Computed values

According to r²SCAN+rVV10, NiO (space group Fm-3m) (remark: in its own antiferromagnetic order) has a net moment of 0.0 μB/atom.